{"formula": "orthorhombic iridium disulfide", "sg": "Pnma", "case": "neutral vacancy on the iridium sublattice (V_Ir), under iridium-rich conditions", "xc": "r²SCAN", "defect formation energy [eV]": 2.92}
{"formula": "tetragonal La₄Zn₂O", "sg": "I4/mmm", "case": "(001) face", "xc": "r²SCAN+rVV10", "WF [eV]": 2.22}